Calculated properties

borophosphosilicate glass with three B and two P to 14 Si (modelled as Si28B6P4O75), reaction B-O + HCl → B-Cl + H-O of one molecule with one B-O bond, at one 1.35 Å bond picked for a low product, with the attacked B bonded to 3 O, and the leaving O to 1 B and 1 Si at an angle of 134° to the bond, with the molecule beside it, before it reacts / r²SCAN+rVV10 (remark: the glass is a bond-switching model) / Bader charge on the attacked B atom: 2.44 e / QTAIM charge of the leaving O atom: -1.62 e / Bader charge on the Cl atom of the molecule: -0.37 e / q_Bader(transferred H): 0.37 e
amorphous SiBCN containing 8 atomic percent hydrogen (modeled as Si28B24N54C8H10), reaction B-N + H2O → B-OH + H-N of one molecule with one B-N bond, at one 1.51 Å bond picked as typical, with the attacked B bonded to 2 N and 1 C, and the leaving N to 1 B and 2 Si at angles of 124° and 140° to the bond, in the product / r²SCAN+rVV10 (remark: the glass is a bond-switching model) / Bader charge on the attacked B atom: 2.23 e / QTAIM charge of the leaving N atom: -1.98 e / Bader charge on the O atom of the molecule: -1.45 e / q_Bader(transferred H): 0.45 e